Relaxed structures from a DFT study of Si on C's site at the Si core of the 90° Shockley partial in SiC (F-43m)

They can include metastable forms and reference structures, such as a clean host or a free molecule. Learned potentials proposed many of the starting structures, and made any amorphous part.

The defect in the dipole's cell (C287Si289, charge +2), relaxed in r2SCAN:
576
Lattice="15.0888 -15.1411 0.0158 16.9147 15.1411 -0.0209 0 0 12.3218" pbc="T T T"
Si 17.463 -12.285 0.011
C 12.058 -10.419 0.01
C 17.401 -10.4 0.011
Si 13.838 -9.781 0.008
Si 19.149 -9.742 0.017
C 8.443 -7.897 0.013
C 19.14 -7.871 0.012
Si 10.242 -7.261 0.007
Si 15.607 -7.255 0.006
Si 20.905 -7.245 0.015
C 20.926 -5.377 0.012
Si 22.699 -4.778 0.023
Si 6.596 -4.72 0.007
Si 12.085 -4.722 0.004
Si 17.43 -4.734 0.002
C 22.752 -2.897 0.021
C 27.846 -2.913 0.003
C 12.177 -2.818 0.007
Si 14.028 -2.199 0
C 27.273 2.155 0.002
Si 12.844 2.916 -0.006
C 18.154 4.731 -0.003
C 23.55 4.673 0.024
C 12.872 4.776 0.004
Si 19.952 5.348 0.001
Si 25.353 5.317 0.001
Si 9.345 5.415 -0.008
Si 14.638 5.387 -0.001
C 19.965 7.247 -0.002
C 9.34 7.258 -0.001
C 14.637 7.26 0.003
Si 11.107 7.867 0.019
Si 16.402 7.889 -0.004
Si 21.754 7.873 0.003
C 11.082 9.724 0.045
C 16.362 9.775 -0.009
C 21.727 9.779 -0.009
Si 12.829 10.361 0.002
Si 18.124 10.404 -0.014
Si 10.952 0.52 0.08
Si 23.547 2.749 0.06
Si 24.523 -2.319 0.167
C 25.058 -0.499 0.601
Si 8.822 0.623 0.973
C 26.592 -0.492 1.311
C 13.061 -12.938 1.542
Si 14.82 -12.298 1.546
C 14.743 -10.408 1.547
C 20.045 -10.381 1.548
Si 16.507 -9.772 1.549
C 16.492 -7.886 1.547
Si 12.929 -7.261 1.547
Si 18.261 -7.25 1.549
C 12.963 -5.357 1.545
C 18.29 -5.369 1.544
C 7.539 -5.33 1.544
Si 9.36 -4.699 1.516
Si 14.771 -4.734 1.542
Si 20.065 -4.749 1.548
C 20.146 -2.867 1.537
C 3.806 -2.839 1.542
C 9.378 -2.758 1.484
C 14.878 -2.841 1.537
Si 5.579 -2.202 1.546
Si 11.308 -2.163 1.536
Si 16.7 -2.205 1.531
C 22.17 -0.382 1.484
C 16.95 -0.32 1.51
Si 3.47 0.332 1.538
Si 18.77 0.31 1.488
Si 30.181 0.311 1.503
C 3.283 2.22 1.533
C 13.646 2.23 1.54
C 18.963 2.197 1.522
C 8.48 2.385 1.458
Si 26.272 2.72 1.548
Si 20.799 2.799 1.528
Si 5.005 2.894 1.527
Si 15.436 2.856 1.536
Si 10.227 3.001 1.518
C 15.497 4.74 1.539
C 20.846 4.702 1.538
C 26.246 4.659 1.536
C 10.231 4.831 1.54
Si 6.705 5.403 1.538
Si 12.003 5.408 1.543
Si 17.279 5.367 1.537
C 22.663 7.235 1.545
C 17.288 7.256 1.537
Si 13.754 7.885 1.544
Si 19.067 7.879 1.536
C 13.716 9.757 1.545
C 19.031 9.775 1.529
Si 15.464 10.398 1.532
Si 20.806 10.401 1.529
C 15.375 12.283 1.518
Si 17.112 12.928 1.515
C 16.906 14.82 1.505
Si 11.132 -9.813 1.552
C 11.13 -7.894 1.551
C 21.78 -7.884 1.554
Si 7.542 -7.26 1.554
Si 23.547 -7.28 1.554
C 23.541 -5.438 1.559
Si 25.291 -4.829 1.624
Si 21.923 -2.27 1.551
Si 26.965 -2.326 1.551
C 5.309 -0.298 1.551
C 11.707 -0.28 1.57
Si 13.508 0.341 1.55
Si 22.654 5.313 1.563
C 11.994 7.26 1.556
C 25.263 -2.99 1.712
C 24.386 2.103 1.652
Si 23.92 0.231 1.864
C 29.284 -0.336 3.002
Si 21.342 0.268 3.015
Si 27.404 0.263 2.957
Si 14.467 12.918 3.05
C 15.729 -12.93 3.083
Si 17.474 -12.288 3.087
C 12.054 -10.427 3.087
C 17.403 -10.406 3.087
Si 13.835 -9.785 3.086
Si 19.154 -9.762 3.088
C 8.441 -7.899 3.095
C 13.823 -7.889 3.086
C 19.135 -7.892 3.087
Si 15.606 -7.257 3.085
Si 20.896 -7.269 3.09
Si 10.233 -7.247 3.089
C 15.642 -5.367 3.082
C 20.902 -5.415 3.088
C 10.25 -5.31 3.085
Si 22.668 -4.84 3.092
Si 6.599 -4.735 3.088
Si 12.078 -4.717 3.083
Si 17.429 -4.735 3.082
C 22.674 -3.017 3.087
C 27.85 -2.899 3.098
C 6.546 -2.829 3.082
C 12.161 -2.816 3.079
C 17.531 -2.847 3.076
Si 8.424 -2.362 3.081
Si 2.865 -2.214 3.079
Si 14.032 -2.195 3.076
Si 19.325 -2.222 3.074
C 2.646 -0.318 3.071
C 14.333 -0.311 3.071
C 19.546 -0.335 3.051
Si 8.454 -0.171 3.077
Si 0.832 0.32 3.062
Si 16.13 0.324 3.063
Si 6.076 0.449 3.074
Si 10.949 0.462 3.076
C 16.29 2.212 3.071
C 21.66 2.153 3.092
C 27.248 2.16 3.06
C 5.895 2.289 3.074
C 11.021 2.312 3.077
Si 18.093 2.839 3.067
Si 29.036 2.815 3.056
Si 7.633 2.915 3.076
Si 12.82 2.893 3.078
C 18.157 4.729 3.074
C 23.546 4.672 3.126
C 7.602 4.777 3.076
C 12.856 4.761 3.084
Si 19.954 5.344 3.079
Si 25.353 5.314 3.084
Si 9.351 5.426 3.081
Si 14.632 5.378 3.08
C 19.965 7.244 3.076
C 9.339 7.268 3.085
C 14.633 7.254 3.083
Si 11.111 7.863 3.102
Si 16.4 7.885 3.077
Si 21.754 7.867 3.082
C 11.091 9.709 3.128
C 16.36 9.771 3.073
C 21.728 9.773 3.072
Si 12.829 10.366 3.091
Si 18.121 10.4 3.069
C 18.027 12.291 3.058
Si 23.535 2.75 3.182
Si 24.356 -2.345 3.264
C 23.843 -0.513 3.728
C 22.304 -0.502 4.401
C 26.736 -0.38 4.542
C 13.045 -12.941 4.616
Si 14.812 -12.302 4.62
C 14.738 -10.412 4.625
C 20.046 -10.379 4.63
Si 11.151 -9.79 4.629
Si 16.504 -9.774 4.624
C 11.14 -7.88 4.627
C 16.489 -7.889 4.625
C 21.782 -7.879 4.63
Si 7.541 -7.26 4.639
Si 12.934 -7.254 4.625
Si 18.258 -7.254 4.623
Si 23.548 -7.271 4.643
C 12.966 -5.353 4.621
C 18.285 -5.376 4.623
C 23.544 -5.422 4.646
C 7.54 -5.33 4.634
Si 20.059 -4.763 4.623
Si 14.772 -4.732 4.621
C 20.133 -2.891 4.618
C 3.807 -2.841 4.62
C 14.878 -2.839 4.617
Si 21.906 -2.326 4.609
Si 26.96 -2.27 4.628
Si 5.579 -2.203 4.614
Si 11.308 -2.163 4.622
Si 16.698 -2.204 4.616
C 5.311 -0.299 4.597
C 11.709 -0.28 4.582
C 16.935 -0.318 4.614
Si 3.473 0.333 4.602
Si 13.51 0.341 4.597
Si 18.744 0.315 4.599
Si 30.154 0.308 4.56
C 3.285 2.221 4.608
C 13.647 2.23 4.614
C 18.949 2.202 4.613
Si 20.778 2.814 4.617
Si 26.343 2.8 4.633
Si 5.007 2.894 4.619
Si 15.438 2.855 4.611
Si 10.226 3.001 4.637
C 15.497 4.74 4.618
C 20.838 4.712 4.624
C 26.282 4.704 4.62
C 10.231 4.83 4.62
Si 22.647 5.325 4.647
Si 6.706 5.406 4.614
Si 12.003 5.407 4.629
Si 17.28 5.365 4.616
C 22.66 7.241 4.629
C 11.994 7.259 4.639
C 17.288 7.254 4.617
Si 13.755 7.882 4.625
Si 19.067 7.877 4.617
C 13.719 9.75 4.625
C 19.031 9.773 4.61
Si 15.464 10.399 4.612
Si 20.806 10.399 4.611
C 15.371 12.287 4.596
Si 17.109 12.928 4.593
C 16.892 14.821 4.566
Si 25.301 -4.818 4.683
Si 9.36 -4.699 4.655
C 25.278 -2.97 4.737
C 9.379 -2.758 4.678
C 24.56 2.138 4.737
C 8.48 2.384 4.694
Si 24.99 0.258 4.949
Si 8.822 0.623 5.181
Si 21.514 0.258 6.044
Si 19.336 -2.22 6.149
C 2.639 -0.313 6.14
C 19.632 -0.339 6.098
C 29.365 -0.34 6.117
Si 0.817 0.321 6.133
Si 16.096 0.325 6.148
Si 27.57 0.262 6.075
Si 10.952 0.52 6.072
C 21.691 2.154 6.134
Si 29.047 2.826 6.149
Si 18.124 10.404 6.15
C 18.03 12.296 6.139
Si 14.471 12.908 6.137
C 15.719 -12.929 6.157
Si 17.463 -12.285 6.159
C 12.058 -10.419 6.169
C 17.401 -10.4 6.162
Si 13.838 -9.781 6.168
Si 19.149 -9.742 6.16
C 8.443 -7.897 6.179
C 13.823 -7.884 6.167
C 19.14 -7.871 6.162
Si 10.242 -7.261 6.172
Si 15.607 -7.255 6.165
Si 20.905 -7.245 6.167
C 15.642 -5.364 6.163
C 20.926 -5.377 6.167
C 10.27 -5.348 6.171
Si 22.699 -4.778 6.183
Si 6.596 -4.72 6.17
Si 12.085 -4.722 6.162
Si 17.431 -4.734 6.162
C 22.752 -2.897 6.182
C 27.846 -2.913 6.164
C 6.521 -2.818 6.167
C 12.177 -2.818 6.152
C 17.534 -2.845 6.157
Si 2.87 -2.207 6.16
Si 8.312 -2.168 6.199
Si 14.028 -2.199 6.155
C 14.284 -0.312 6.152
Si 6.021 0.369 6.167
C 16.278 2.212 6.154
C 27.273 2.155 6.162
C 5.878 2.261 6.164
C 11.087 2.365 6.162
Si 23.547 2.749 6.223
Si 18.085 2.842 6.151
Si 12.844 2.917 6.162
Si 7.572 2.989 6.184
C 18.154 4.731 6.158
C 23.55 4.673 6.188
C 7.574 4.823 6.173
C 12.872 4.776 6.165
Si 19.952 5.348 6.162
Si 25.353 5.317 6.165
Si 9.346 5.414 6.167
Si 14.638 5.387 6.161
C 19.965 7.247 6.16
C 9.34 7.258 6.168
C 14.638 7.26 6.165
Si 11.107 7.867 6.183
Si 16.402 7.889 6.158
Si 21.754 7.872 6.165
C 11.082 9.723 6.208
C 16.362 9.775 6.153
C 21.727 9.779 6.155
Si 12.829 10.361 6.164
Si 24.523 -2.32 6.328
C 7.772 -0.295 6.369
C 25.059 -0.498 6.762
C 26.593 -0.492 7.472
C 22.171 -0.382 7.646
C 11.608 -0.267 7.649
C 13.06 -12.938 7.7
Si 14.818 -12.297 7.702
C 14.743 -10.408 7.705
C 20.027 -10.354 7.699
Si 11.134 -9.814 7.713
Si 16.507 -9.771 7.705
C 11.133 -7.897 7.713
C 16.492 -7.885 7.705
C 21.771 -7.86 7.712
Si 12.929 -7.258 7.709
Si 23.544 -7.275 7.717
Si 7.544 -7.25 7.72
Si 18.261 -7.249 7.705
C 12.963 -5.351 7.707
C 18.291 -5.369 7.702
C 23.541 -5.434 7.722
C 7.547 -5.312 7.708
Si 9.365 -4.691 7.692
Si 14.77 -4.732 7.704
Si 20.065 -4.748 7.706
C 20.147 -2.867 7.697
C 3.814 -2.826 7.711
C 9.405 -2.757 7.663
C 14.871 -2.837 7.7
Si 21.923 -2.269 7.712
Si 26.966 -2.326 7.712
Si 5.583 -2.156 7.714
Si 11.3 -2.157 7.67
Si 16.694 -2.207 7.694
C 5.221 -0.266 7.708
C 16.931 -0.32 7.679
Si 3.425 0.343 7.697
Si 13.448 0.345 7.676
Si 18.762 0.31 7.654
Si 30.179 0.311 7.66
C 3.254 2.231 7.688
C 13.643 2.226 7.698
C 18.961 2.197 7.685
C 8.428 2.337 7.725
Si 26.273 2.72 7.709
Si 20.798 2.8 7.69
Si 4.963 2.926 7.68
Si 10.208 2.928 7.71
Si 15.431 2.853 7.696
C 15.495 4.738 7.7
C 20.847 4.705 7.7
C 26.247 4.658 7.698
C 10.213 4.782 7.707
Si 22.655 5.318 7.726
Si 6.684 5.438 7.695
Si 11.99 5.385 7.707
Si 17.278 5.367 7.698
C 11.986 7.245 7.718
C 22.667 7.243 7.708
C 17.29 7.257 7.699
Si 13.749 7.877 7.706
Si 19.07 7.884 7.698
C 13.713 9.751 7.707
C 19.038 9.781 7.693
Si 15.462 10.396 7.694
Si 20.814 10.417 7.692
C 15.372 12.281 7.679
Si 17.109 12.928 7.676
C 16.902 14.821 7.658
Si 25.291 -4.829 7.786
C 24.387 2.103 7.814
C 25.263 -2.989 7.874
Si 23.921 0.231 8.026
Si 8.191 0.529 7.95
Si 27.405 0.263 9.118
C 15.715 -12.927 9.244
Si 17.456 -12.28 9.248
C 12.056 -10.428 9.248
C 17.395 -10.4 9.248
Si 13.837 -9.785 9.247
Si 19.142 -9.748 9.249
C 13.825 -7.888 9.247
C 19.13 -7.882 9.248
Si 15.608 -7.257 9.246
C 15.643 -5.366 9.243
C 20.9 -5.404 9.248
C 10.256 -5.317 9.246
Si 6.65 -4.658 9.249
Si 12.076 -4.706 9.244
Si 17.431 -4.737 9.243
C 22.675 -3.013 9.248
C 12.148 -2.793 9.24
C 17.53 -2.849 9.237
C 6.647 -2.666 9.243
Si 2.858 -2.202 9.24
Si 8.6 -2.152 9.242
Si 14.012 -2.193 9.237
Si 19.323 -2.223 9.235
C 2.609 -0.308 9.232
C 9.155 -0.312 9.239
C 14.25 -0.305 9.232
C 19.542 -0.336 9.212
C 29.286 -0.336 9.163
Si 0.812 0.322 9.223
Si 16.089 0.326 9.224
Si 21.34 0.268 9.176
Si 10.882 0.365 9.238
Si 5.969 0.537 9.233
C 11.021 2.242 9.239
C 16.283 2.212 9.232
C 27.25 2.16 9.221
C 5.814 2.379 9.234
Si 18.09 2.84 9.228
Si 29.038 2.814 9.217
Si 12.802 2.866 9.239
Si 7.553 3.022 9.236
C 12.847 4.74 9.245
C 18.159 4.733 9.235
C 7.571 4.845 9.237
Si 25.354 5.316 9.245
Si 9.344 5.419 9.242
Si 14.623 5.368 9.241
Si 19.959 5.353 9.239
C 14.629 7.246 9.244
C 9.339 7.264 9.246
C 19.977 7.26 9.237
Si 16.397 7.883 9.238
Si 21.771 7.894 9.243
C 16.359 9.769 9.234
C 21.762 9.824 9.233
Si 18.122 10.402 9.23
C 18.024 12.292 9.219
Si 14.466 12.917 9.211
C 8.443 -7.894 9.256
Si 20.889 -7.254 9.251
Si 10.238 -7.248 9.25
Si 22.667 -4.835 9.253
C 27.849 -2.901 9.259
C 21.659 2.154 9.253
Si 23.536 2.751 9.343
C 23.548 4.675 9.287
Si 11.109 7.858 9.263
C 11.091 9.706 9.289
Si 12.827 10.363 9.252
Si 24.356 -2.343 9.425
C 23.844 -0.512 9.889
Si 8.197 0.53 10.53
C 22.305 -0.501 10.561
C 26.738 -0.38 10.703
Si 30.152 0.308 10.725
C 8.427 2.337 10.749
C 16.887 14.822 10.735
C 13.044 -12.941 10.78
Si 14.81 -12.301 10.785
C 14.738 -10.411 10.789
C 20.028 -10.353 10.801
Si 11.153 -9.791 10.79
Si 16.504 -9.773 10.791
C 11.143 -7.883 10.787
C 16.49 -7.888 10.789
C 21.773 -7.856 10.793
Si 7.543 -7.25 10.796
Si 12.934 -7.251 10.786
Si 18.258 -7.253 10.79
Si 23.546 -7.267 10.801
C 18.286 -5.376 10.786
C 23.543 -5.418 10.805
C 7.548 -5.312 10.792
C 12.965 -5.347 10.782
Si 20.059 -4.762 10.787
Si 25.301 -4.818 10.843
Si 9.365 -4.691 10.801
Si 14.771 -4.73 10.782
C 20.133 -2.891 10.78
C 3.815 -2.826 10.774
C 9.406 -2.757 10.821
C 14.871 -2.836 10.776
Si 21.906 -2.325 10.77
Si 26.961 -2.27 10.789
Si 5.583 -2.156 10.768
Si 11.301 -2.157 10.81
Si 16.691 -2.205 10.775
C 5.225 -0.266 10.76
C 11.61 -0.267 10.825
C 16.917 -0.318 10.766
Si 3.428 0.344 10.765
Si 13.451 0.345 10.793
Si 18.736 0.315 10.755
C 3.256 2.232 10.775
C 13.645 2.226 10.778
C 18.946 2.203 10.772
Si 20.777 2.815 10.777
Si 26.344 2.8 10.794
Si 4.965 2.927 10.788
Si 10.208 2.928 10.767
Si 15.433 2.852 10.773
C 15.496 4.737 10.779
C 20.84 4.715 10.784
C 26.283 4.703 10.78
C 10.213 4.781 10.776
Si 22.649 5.33 10.806
Si 6.685 5.44 10.778
Si 11.99 5.384 10.787
Si 17.279 5.366 10.776
C 11.986 7.243 10.799
C 17.29 7.256 10.777
C 22.664 7.25 10.788
Si 13.75 7.873 10.785
Si 19.071 7.883 10.777
C 13.715 9.744 10.785
C 19.038 9.78 10.769
Si 15.461 10.397 10.772
Si 20.815 10.415 10.77
C 15.369 12.285 10.757
Si 17.106 12.929 10.754
C 25.278 -2.969 10.897
C 24.561 2.138 10.898
Si 24.991 0.258 11.11
C 7.772 -0.294 12.107
Si 21.515 0.258 12.202
Si 27.57 0.262 12.238
C 15.719 -12.929 12.327
C 13.823 -7.884 12.328
C 15.642 -5.364 12.324
C 10.27 -5.348 12.322
C 6.521 -2.818 12.319
C 17.534 -2.846 12.314
Si 2.87 -2.207 12.318
Si 8.312 -2.168 12.285
Si 19.335 -2.22 12.309
C 2.64 -0.313 12.317
C 14.285 -0.312 12.317
C 19.631 -0.339 12.253
C 29.365 -0.34 12.282
Si 0.817 0.321 12.306
Si 16.096 0.325 12.307
Si 6.021 0.37 12.304
C 16.278 2.212 12.315
C 21.691 2.154 12.293
C 5.878 2.261 12.306
C 11.087 2.365 12.314
Si 18.085 2.842 12.312
Si 29.047 2.826 12.313
Si 7.572 2.989 12.289
C 7.574 4.823 12.301
C 18.031 12.296 12.296
Si 14.471 12.908 12.299
